Simulation summary

Q: What does RPBE give for a Heusler FeCo2Ge(110) slab (remark: on (110), next to Co and Fe)?
A: The RPBE activation energy for CO dissociation from the gas phase is 1.11 eV, the dissociation barrier of adsorbed CO (RPBE) is 2.66 eV and the RPBE energy of the CO dissociation transition state relative to the gas-phase molecule and clean surface is 1.11 eV.

Q: What does RPBE give for a M6C-type Fe3W3C(111) slab (remark: on the WFe side of (111))?
A: The RPBE activation energy for CO dissociation from the gas phase is 0.00 eV.